Computed values

RPBE//rev-vdW-DF2 run on the reaction Al(MeCp)I2* → Al(MeCp)I* + I* on Al-terminated D023-ZrAl3(110) (remark: this method puts whole depositions too far uphill) finished: ΔE_rxn (species adsorbed separately) = -0.45 eV
RPBE//rev-vdW-DF2 run on dissociation of adsorbed O2 into 2 O adatoms on Rh(111) with PF3 preadsorbed at 3.0 nm⁻², slab area 1.01 × 10⁻¹⁴ cm² per cell (remark: not checked against measurements) finished: ΔE_rxn (species adsorbed separately) = -2.50 eV
r2SCAN+rVV10 run on otherwise chlorine-covered silicon (001)-(2×1) surface with SB steps in the rebonded configuration, reaction Br* + H* → HBr(g) (recombinative desorption) at two neighbouring rebonded atoms at a step's foot (Ge-Br and Ge-H), slab model with a 4.73 nm² lateral cell (remark: not checked against measurements) finished: reaction energy including product desorption = 2.49 eV
RPBE//rev-vdW-DF2 run on reaction HCOOH* → HCO* + OH* on Ru(0001) precovered with 3.1 Me-amd per nm², 1.59 nm² cell, Me-amd: N,N'-dimethylacetamidinate (remark: not checked against measurements; an adsorbed state may be short-lived) finished: ΔE_rxn (species adsorbed separately) = 0.32 eV